Computed values

ZnO in #186; GW (G0W0 from r2SCAN); calculated band gap 3.04 eV; vs measured: ZnO (hexagonal): band gap = 3.3 eV (4 K, direct)
CaAu2Cl8 in C2/c, 197Au Mössbauer spectrum; r2SCAN+rVV10; quadrupole splitting (Au) 0.30 mm/s; field gradient Vzz (Au) 2.61 ×10²¹ V/m²; field gradient's asymmetry (Au) 0.70
La2RhPtSi4 in #38; r²SCAN; field gradient Vzz (Pt) -7.83 ×10²¹ V/m²; field gradient's asymmetry (Pt) 0.24
CsNa3P4O12·4H2O in #44, holes; HSE06 with spin–orbit coupling (remark: The holes are so heavy that they may hop rather than move in bands, which the calculation assumes); Seebeck coefficient at 300 K (doping 1e+18 per cm³) 764 μV/K; Seebeck coefficient at 300 K (doping 1e+19 per cm³) 565 μV/K; Seebeck coefficient at 300 K (doping 1e+20 per cm³) 366 μV/K; Seebeck coefficient at 300 K (doping 1e+21 per cm³) 157 μV/K
Ag2SeO3 in P21/c, Cd on Ag's site, site 4e at 0.23 0.08 0.13; r2SCAN with HSE06 band edges; transition level below conduction band (+1/-1) 0.50 eV
IrAsO4 in #109, 193Ir Mössbauer spectrum; r²SCAN; quadrupole splitting (Ir) -1.99 mm/s; field gradient Vzz (Ir) -12.4 ×10²¹ V/m²; field gradient's asymmetry (Ir) 0.51
CrTa3S6 in P6322; r2SCAN with spin–orbit coupling; magnetic anisotropy constant -0.59 MJ/m³; magnetic anisotropy energy -0.65 meV per magnetic atom
ZrSSe/PdSe2 vdW heterojunction; r2SCAN+rVV10 with HSE06 band edges (remark: this method failed a lab check: barrier for holes); hole barrier from the lower sheet into the upper 0.310 eV
HfPt2Zn in #59; r²SCAN; field gradient Vzz (Hf) 4.51 ×10²¹ V/m²; quadrupole coupling size (Hf) 368 MHz; highest NQR line (Hf) 77.8 MHz; field gradient Vzz (Pt) 6.41 ×10²¹ V/m²; field gradient's asymmetry (Pt) 0.13
AlN/In0.25Al0.625Ga0.125N heterostructure grown on GaN(0001); HSE06 with spin–orbit coupling (remark: this method failed a lab check: barrier for holes); hole barrier from the first layer into the second -0.239 eV
amorphous Sb21In7Se72; r2SCAN with HSE06's shift; calculated Tauc gap 1.549 eV; refractive index at 1550 nm 2.892
Fe2NiGa in P4/mmm; r2SCAN with spin–orbit coupling; orbital moments (spins along c, Fe) 0.049 μB; orbital moments (spins along a, Fe) 0.048 μB
Ba4IrI2Br in #10, 193Ir Mössbauer spectrum; r2SCAN+rVV10; quadrupole splitting (Ir) 4.91 mm/s; field gradient Vzz (Ir) 31.0 ×10²¹ V/m²; field gradient's asymmetry (Ir) 0.40
CaWO4 in #88, point defect Nb_W, at the allowed chemical potentials that minimize its formation energy; r2SCAN with HSE06 band edges (remark: further charges may be stable); formation energy with Fermi level in mid gap 0.31 eV
Hf3Zr3IrSb2 in P-62m; r²SCAN; field gradient Vzz (Ir) 42.4 ×10²¹ V/m²; field gradient's asymmetry (Ir) 0.00; quadrupole coupling size (Ir) 836 MHz; highest NQR line (Ir) 418 MHz
La3IrSe2 in Fddd; r2SCAN+rVV10; field gradient Vzz (Ir) -44.9 ×10²¹ V/m²; field gradient's asymmetry (Ir) 0.36; quadrupole coupling size (Ir) 886 MHz; highest NQR line (Ir) 452 MHz
Sr2NbN3 in #15, point defect C_N, lattice site 4e (0, 0.59, 0.25), growth environment where the defect forms most readily; r2SCAN with HSE06 band edges; formation energy with Fermi level in mid gap 1.14 eV
Hg2GeSe4 in #82; r2SCAN+rVV10 and r2SCAN; hole polaron mass 0.72 m_e
MnN4H8Cl2 in #12; r2SCAN with spin–orbit coupling; orbital moments (spins along [−0.01 1 −0.28], Mn) 0.003 μB; orbital moments (spins along [0.17 0.07 1], Mn) 0.003 μB
NbNi on a-SiO2; r²SCAN (remark: a learned potential made the glass); unrelaxed work of separation 1.386 J/m²
MoCrGaC in #187; r2SCAN with spin–orbit coupling; orbital moments (spins along c, Cr) -0.002 μB; orbital moments (spins along a, Cr) 0.003 μB
NbCoAu in Cmcm; r2SCAN with spin–orbit coupling; orbital moments (spins along [0 0.07 1], Nb) -0.001 μB; orbital moments (spins along [0 0.07 1], Co) 0.056 μB; orbital moments (spins along [0 −0.89 1], Nb) -0.002 μB; orbital moments (spins along [0 −0.89 1], Co) 0.055 μB
Y2AuGa2 in #12; r²SCAN; field gradient Vzz (Au) 22.4 ×10²¹ V/m²; field gradient's asymmetry (Au) 0.17; quadrupole coupling size (Au) 297 MHz; highest NQR line (Au) 149 MHz
ScCo12B6 in #166; r2SCAN with spin–orbit coupling; magnetic anisotropy constant -0.63 MJ/m³; magnetic anisotropy energy -0.12 meV per magnetic atom
Mg2TiO4 in P4122, Sm on Mg's site, site 4c at 0.25 0.25 0.38, in the growth that favours it most; r2SCAN with HSE06 band edges (remark: further charges may be stable); formation energy with Fermi level in mid gap -0.36 eV
K2AuSbCl6 in #1; r2SCAN+rVV10; field gradient Vzz (Au) -37.3 ×10²¹ V/m²; field gradient's asymmetry (Au) 0.21; quadrupole coupling size (Au) 493 MHz; highest NQR line (Au) 248 MHz
Ag4Au4In in #139, 197Au Mössbauer spectrum; r²SCAN; quadrupole splitting (Au) -0.39 mm/s; field gradient Vzz (Au) -3.33 ×10²¹ V/m²; field gradient's asymmetry (Au) 0.77
CuCdAlTe3 in #8, point defect Al_Cu; HSE06; transition level above valence band (+2/0) 1.11 eV; transition level below conduction band (+2/0) 0.40 eV
O-In-Ga-Zn glass (14.3 at.% In, 14.3 at.% Ga and 14.3 at.% Zn, balance O), point defect Cu_In, mean of the individual site values; HSE06 (remark: this method failed its lab check; a learned potential made the glass); transition level above valence band (0/-1) 1.12 eV; transition level below conduction band (0/-1) 1.57 eV
Zr2FeZn in #123; r2SCAN with spin–orbit coupling; orbital moments (spins along c, Zr) -0.017 μB; orbital moments (spins along a, Zr) -0.016 μB; orbital moments (spins along a, Fe) 0.035 μB
FeCoGaAl in #119; r2SCAN with spin–orbit coupling; magnetic anisotropy constant -0.083 MJ/m³; magnetic anisotropy energy -0.012 meV per magnetic atom
Sr2AgAu in #38; r²SCAN; lowest plasmon 7.46 eV